crystal, system, theory, remark, O K-edge absorption onset shift relative to the same atom without the defect [eV], O K-edge NEXAFS centroid shift referenced to the same atom without the defect [eV]
a-GaZnO (Ga:Zn = 1:1), "O atom (neighbours Ga at 1.85 Å (which has 3 O), Ga at 1.88 Å (4 O), Zn at 1.92 Å (3 O); 2.8 Å from the defect) at an O vacancy (charge 0; the missing O was bonded to 2 Ga and 2 Zn; nearest metals Zn at 1.7 Å, Ga at 1.8 Å, Ga at 1.8 Å, Zn at 2.6 Å and Zn at 3.1 Å)", r2SCAN with half a core hole, such values missed their lab check; a learned potential made the glass, -0.55, -0.11